Computed values

When K₂AuPuO₆ in I4/mmm is calculated with r²SCAN+U, the field gradient Vzz (Au) is 2.87 ×10²¹ V/m² and the field gradient's asymmetry (Au) is 0.03.
We ran r2SCAN on VRu₃Ir in P2₁/m and found that its field gradient Vzz (Ir) is 4.29 ×10²¹ V/m² and its field gradient's asymmetry (Ir) is 0.58.
We ran r2SCAN on La₂GdMg₃Rh₂Pt in Amm2 and found that its field gradient Vzz (La) is 3.09 ×10²¹ V/m² and its field gradient's asymmetry (Gd) is 0.11.
When C₁₄H₁₂Cl₃N₅Os in C2/c is calculated with r²SCAN+rVV10, the field gradient Vzz (Os) is 37.6 ×10²¹ V/m², the field gradient's asymmetry (Os) is 0.72, the quadrupole coupling size (Os) is 783 MHz and the highest NQR line (Os) is 424 MHz.